r2SCAN+rVV10 gives the band of the N-C stretch of CH3 bonded to N (mixed with the N-C stretch of CH2 bonded to C and N; skeletal bend at Hf bonded to five N; the highest in wavenumber of 3 such; one mode per cell) at the reacting site after the step N-H* + Hf(NEtMe)4 → N-Hf(NEtMe)3* + HNEtMe on NH2/H-terminated AlN(10-10) (one NH2 on each surface Al, one H on each surface N) (cell area 0.9 nm²) (remark: noisy force constants; the product may have lower forms) a longitudinal interatomic force constant (Cartesian IFC) of the bond of 19.6 eV/Å² and a contrib. of named motion to band of 31 %.